Simulation summary

| Crystal | Case | Theory | Remark | Core-level O 1s binding-energy shift (relative to its element's mean in the defect-free film) [eV] |
|---|---|---|---|---|
| amorphous-phase InGaZnO4 | O atom (neighbours Ga at 1.97 Å (which has 4 O), Ga at 1.99 Å (4 O), Ga at 2.02 Å (4 O), Zn at 2.20 Å (5 O); 2.43 Å from the defect) at an O vacancy (charge +2; the missing O was bonded to 1 Ga and 2 Zn; nearest metals Zn at 1.9 Å, Ga at 2.1 Å, Zn at 2.6 Å, Zn at 2.8 Å and Zn at 3.3 Å) | r2SCAN ΔSCF | not checked against measurements; a learned potential made the glass; without the cell's charged background, about 0.2 eV higher per unit of positive charge | 0.87 |